Q: What does DFT-r2SCAN give for the clean, flat (100) facet of CsCl-structured IrAl with Ir termination (primitive surface cell)?
A: The relaxation of the surface layer spacing d<sub>12</sub> (positive if it expands) is -16.3 %.

Q: What does DFT-r2SCAN give for Y-terminated CrB-type YSi(010) with a flat, clean surface (cut with its top layer 0.68 Å above the next (Si) layer, primitive surface cell)?
A: The relaxation of the surface layer spacing d<sub>12</sub> (positive if it expands) is -16.6 %.

Task: estimate the DFT-r2SCAN result for LaSi<sub>2</sub>(100), ThSi<sub>2</sub> structure type, smooth bare surface (primitive surface cell).
Answer: relaxation of the surface layer spacing d<sub>12</sub> (positive if it expands) -4.1 %

Task: estimate the DFT-r2SCAN result for the clean, flat (11-20) facet of Fe<sub>2</sub>P-structured Pd<sub>2</sub>Si with Pd termination (cut with its top layer 0.69 Å above the next (Si) layer, primitive surface cell).
Answer: relaxation of the surface layer spacing d<sub>12</sub> (positive if it expands) -22.2 %

Task: estimate the DFT-r2SCAN result for Si-terminated C49 TiSi2(110) with a flat, clean surface (cut with its top layer 0.40 Å above the next (Si) layer, primitive surface cell).
Answer: relaxation of the surface layer spacing d<sub>12</sub> (positive if it expands) -22.4 %

Task: estimate the DFT-r2SCAN result for RhSi(010), MnP structure type, smooth bare surface (primitive surface cell).
Answer: relaxation of the surface layer spacing d<sub>12</sub> (positive if it expands) -11.3 %

Task: estimate the DFT-r2SCAN result for Al-terminated θ-CuAl2(110) with a flat, clean surface (cut with its top layer 0.77 Å above the next (Cu) layer, primitive surface cell).
Answer: relaxation of the surface layer spacing d<sub>12</sub> (positive if it expands) -36.1 %

Q: What does DFT-r2SCAN give for hcp Ru(0001) with a flat, clean surface (101 Å² surface cell)?
A: The relaxation of the surface layer spacing d<sub>12</sub> (positive if it expands) is -3.8 %.